First-principles data

formula & symmetry & case & method & density of states within about 0.2 eV of the Fermi level [states/eV per atom] \\
\hline
RuPdP & F$\bar{4}$3m, No. 216 & (110) face, 9.8 Å film & WC & 0.560 \\